ordered K0.5Li0.5CuCl2 (space group No. 23), (001) surface, 4.0 Å film by HISS -> electron affinity 2.00 eV
Al3Ru2 (space group No. 139) by HSE03 -> density of states within about 0.4 eV of the Fermi level 0.212 states/eV per atom
Cl2O2Os (space group No. 139), 2D form, 1 layer by HISS (remark: doubtful) -> net magnetic moment 0.22 μB per atom
Al2InP3 (space group No. 156), Zn substitutional on Al (Zn_{Al}) (site 4 of 4), 1 in 16 by r²SCANh (remark: doubtful) -> net spin moment of the cell 0.000 μB, largest spin moment on one atom 0.000 μB
ordered Mg0.5Hg0.5S (space group No. 166), (11-20) surface, 3.9 Å film by DFT-HSE06 -> calculated band gap 3.62 eV
HNa2PZn (space group No. 11), (100) surface, 17.9 Å film by PBEsol+D3(BJ) -> electron affinity 1.11 eV
BBe2FO3 (space group No. 167), Sn substitutional on B (Sn_{B}), 1 in 6 by DFT (LDA) -> net spin moment of the cell 1 μB, largest spin moment on one atom 0.272 μB
Al2Si2Sr3 (space group No. 12), Cd substitutional on Al (Cd_{Al}), 1 in 10 by DFT-HSE06 -> density of states within about 0.4 eV of the Fermi level 0.238 states/eV per atom